Simulation summary

Formula, Space group, System, Method, Remark, Result
3C-silicon carbide, -, "P_Si defect, charge +1, no free-carrier scattering, 1e20 defects/cm³", HSE06 (partly with r2SCAN force constants) + T-matrix and Boltzmann transport, the same calculation in r2SCAN missed its lab check on dopants that give free carriers; the defect's scattering is probably a little low, mean phonon-defect scattering rate from the force-constant change alone (2 THz) 0.0039 ns⁻¹; mean phonon-defect scattering rate from the force-constant change alone (3 THz) 0.020 ns⁻¹; mean phonon-defect scattering rate from the force-constant change alone (4 THz) 0.072 ns⁻¹; mean phonon-defect scattering rate from the force-constant change alone (6 THz) 0.66 ns⁻¹; mean phonon-defect scattering rate from the force-constant change alone (8 THz) 3.9 ns⁻¹; mean phonon-defect scattering rate from the force-constant change alone (12 THz) 11 ns⁻¹
carbon, Fd-3m, "Be_C defect, charge -2, no free-carrier scattering, 1e20 defects/cm³", r2SCAN + T-matrix and Boltzmann transport, this method missed its lab check on dopants that give free carriers, mean phonon-defect scattering rate from the force-constant change alone (4 THz) 0.053 ns⁻¹; mean phonon-defect scattering rate from the force-constant change alone (6 THz) 0.28 ns⁻¹; mean phonon-defect scattering rate from the force-constant change alone (8 THz) 0.95 ns⁻¹; mean phonon-defect scattering rate from the force-constant change alone (12 THz) 6.7 ns⁻¹; mean phonon-defect scattering rate from the force-constant change alone (16 THz) 63 ns⁻¹; mean phonon-defect scattering rate from the force-constant change alone (24 THz) 71 ns⁻¹
ZnInGaO4, R3m, "Hf on Zn's site, ordered model, charge +2, no free-carrier scattering, 1e20 defects/cm³", r2SCAN + T-matrix and Boltzmann transport, "this method missed its lab check on dopants that give free carriers; the defect's scattering is probably a little low; the real, disordered material conducts heat much less well", mean phonon-defect scattering rate from the force-constant change alone (0.5 THz) 0.010 ns⁻¹; mean phonon-defect scattering rate from the force-constant change alone (1 THz) 0.15 ns⁻¹; mean phonon-defect scattering rate from the force-constant change alone (1.5 THz) 0.92 ns⁻¹; mean phonon-defect scattering rate from the force-constant change alone (2 THz) 5.9 ns⁻¹; mean phonon-defect scattering rate from the force-constant change alone (3 THz) 36 ns⁻¹; mean phonon-defect scattering rate from the force-constant change alone (4 THz) 31 ns⁻¹
aluminum nitride, -, "P_N defect, charge +1, 1 unpaired electron, no free-carrier scattering, 1e20 defects/cm³", HSE06 (partly with r2SCAN force constants) + T-matrix and Boltzmann transport, the same calculation in r2SCAN missed its lab check on dopants that give free carriers; the defect's scattering is probably a little low; leaves out scattering by the defect's spin or reorientation, mean phonon-defect scattering rate from the force-constant change alone (2 THz) 3.0 ns⁻¹; mean phonon-defect scattering rate from the force-constant change alone (3 THz) 20 ns⁻¹; mean phonon-defect scattering rate from the force-constant change alone (4 THz) 120 ns⁻¹; mean phonon-defect scattering rate from the force-constant change alone (6 THz) 210 ns⁻¹; mean phonon-defect scattering rate from the force-constant change alone (8 THz) 150 ns⁻¹; mean phonon-defect scattering rate from the force-constant change alone (12 THz) 130 ns⁻¹